First-principles data

Crystal & System & Functional & Remark & Result \\
\hline
Cl-passivated Si$_{0.5}$Ge$_{0.5}$(001)-(2×1) strained to the Si lattice constant (−2.0%) & reaction H(g) + Cl* → HCl(g) (abstraction by a radical) at a surface Si atom, 2.36 nm² cell & HSE06-D3(BJ)//r2SCAN+rVV10 & r2SCAN+rVV10 missed its lab check on barriers; one random arrangement of the alloy & activation barrier relative to the adsorbed state 0.35 eV; energy of the transition state above the separated reactants 0.34 eV; reverse activation barrier measured from the adsorbed final state 0.96 eV; maximum uphill energy along the full pathway through desorption, from any state to any later one 0.35 eV \\
the reaction CH3C* → CH2C* + H* on Cu(111) & - & harmonic transition-state theory on rev-vdW-DF2 & this method missed its lab check on barriers & log10 of the rate constant of the forward reaction in s⁻¹ at 200 °C 1.5; log10 of the rate constant of the forward reaction in s⁻¹ at 300 °C 3.4; log10 of the rate constant of the forward reaction in s⁻¹ at 400 °C 4.7; log10 of the reverse reaction rate per site in s⁻¹ at unit coverages and 300 °C 5.0 \\
amorphous In-Ga mixed oxide with a molar In-to-Ga ratio of 1:1 & Ga atom (bonded to 4 O; 3.52 Å from the defect) at an O vacancy holding one H (charge -1; as H on metal; the missing O was bonded to 3 In; nearest metals In at 1.6 Å, In at 2.1 Å, Ga at 3.1 Å, In at 3.5 Å and In at 3.6 Å) & HSE06 on r2SCAN geometries & such values missed their lab check; a learned potential made the glass; it may ionize in a larger cell; metals trap two of the electrons, and in HSE06 such forms are almost never as stable as charge +1 & C_Q(⁷¹Ga) 14.2 MHz \\
amorphous InGaZnO4 & O atom (bonded to 1 Ga and 2 Zn; 3.21 Å from the defect) at an O vacancy holding two H (charge +2; as one H on metal and a hydroxyl; the missing O was bonded to 1 In, 1 Ga and 1 Zn; nearest metals Ga at 1.8 Å, In at 2.4 Å, Zn at 2.5 Å, Zn at 3.0 Å and Ga at 3.6 Å) & HSE06 on r2SCAN geometries & such values missed their lab check; a learned potential made the glass & C_Q(¹⁷O) 4.44 MHz \\